First-principles data

transition-state theory on rev-vdW-DF2//r²SCAN+rVV10 gives Mo(CO)6 adsorbed on a full inhibitor layer of benzenethiol (bound by PhSH + NH2* → C6H5S* + NH3; 3.4 per nm²) on amorphous Si3N4, surface groups: 4.3 NH2/nm² + 4.3 NH/nm² (1.16 nm² surface unit cell, gas-phase pressure of 10 Pa) (remark: not checked against measurements; one patch of a glass that a learned potential made; the slab has a lower form; with estimated vibrations) a log10 of the equilibrium fractional coverage by the intact molecule at 250 °C, ignoring reactions of -9.8.
transition-state theory on r²SCAN+rVV10 gives TiCl4 adsorbed on a full inhibitor layer of acetic acid (bound by AcOH + OH* → C2H3O2* + H2O; 3.4 per nm²) on amorphous SiO2 with 4.1 OH/nm² (1.45 nm² surface unit cell, gas-phase pressure of 10 Pa) (remark: not checked against measurements; one patch of a glass that a learned potential made; the slab has a lower form; with estimated vibrations) a log10 of the equilibrium fractional coverage by the intact molecule at 250 °C, ignoring reactions of -5.4.